DFT results

gas-phase dissociative ionization e⁻ + Ru(MeCp) → Ru⁺ + MeCp + 2 e⁻ | r²SCAN-D4//ωB97X-D3(BJ) (remark: not checked against measurements; an atom's spin-orbit lowering may be too small) | 0 K thermochemical threshold energy 10.59 eV
gas-phase ion-pair formation e⁻ + TaCl4(acac) → TaCl3(acac)⁺ + Cl⁻ + e⁻, acac: acetylacetonato | r²SCAN-D4//ωB97X-D3(BJ) (remark: not checked against measurements) | 0 K thermochemical threshold energy 6.42 eV